Computed values

Cu<sub>2</sub>CoSe<sub>3</sub> [C2, No. 5]; r²SCAN+rVV10; formation energy per atom -0.25 eV/atom
Nb<sub>4</sub>As<sub>3</sub> [Cmcm, No. 63], (112)-oriented surface; r²SCAN; surface energy 1.67 J/m²
NiAs-type titanium monoselenide [P6<sub>3</sub>/mmc, No. 194]; r²SCAN; magnetic moment per atom 0.00 μ_B/atom
Hf<sub>2</sub>Ni<sub>6</sub>Al<sub>5</sub> [Pm-3, No. 200]; r²SCAN; formation energy per atom -0.63 eV/atom
Rb2PtCr2Te4 [Fmmm]; HSE06; computed electronic band gap 1.55 eV
skutterudite rhodium triantimonide, spin polarisation off; r²SCAN+rVV10; ρ<sub>calc</sub> 7.79 g cm⁻³; cohesive energy per atom 3.99 eV/atom; electronic DOS g(E<sub>F</sub>) 0.003 per eV per atom; vs experiment: RhSb3 (Im-3): density = 7.96 g/cm³ (X-ray)
MgTi<sub>3</sub>C<sub>2</sub>N<sub>2</sub> [R-3m, No. 166]; r²SCAN; formation energy per atom -1.25 eV/atom
Heusler Co<sub>2</sub>FeIn [Fm-3m, No. 225], (110)-oriented surface; r²SCAN; surface energy 1.70 J/m²
MgRu<sub>2</sub>O<sub>6</sub> [Pbcn, No. 60]; HSE06; computed direct gap E<sub>g</sub>^dir 1.69 eV
Fe<sub>9</sub>O<sub>10</sub> [P-1, No. 2]; r²SCAN+U; computed electronic band gap 1.17 eV
Sc<sub>3</sub>InSe<sub>6</sub> [C2/m, No. 12]; r²SCAN+rVV10; ρ<sub>calc</sub> 4.63 g cm⁻³; ΔE vs. competing phases 29 meV per atom; cohesive energy per atom 4.77 eV/atom
AuSn<sub>5</sub>Ge [P6<sub>3</sub>/mmc, No. 194]; r²SCAN; ρ<sub>calc</sub> 7.20 g cm⁻³; ΔE vs. competing phases 298 meV per atom; cohesive energy per atom 3.11 eV/atom; electronic DOS g(E<sub>F</sub>) 0.58 per eV per atom
NdInSiO<sub>5</sub> [C2/c, No. 15], spin polarisation off; r²SCAN (remark: 4f levels left out); computed electronic band gap 3.48 eV
Hf4Fe7Co [P-62m]; r²SCAN; volume 14.5 Å³/atom
Y2GaP3 [P3m1]; r²SCAN+rVV10; ΔE vs. competing phases 33 meV per atom; electronic DOS g(E<sub>F</sub>) 0.07 per eV per atom
lanthanum titanium trioxide (LaTiO<sub>3</sub>) [R-3c, No. 167]; r²SCAN+U; ρ<sub>calc</sub> 6.23 g cm⁻³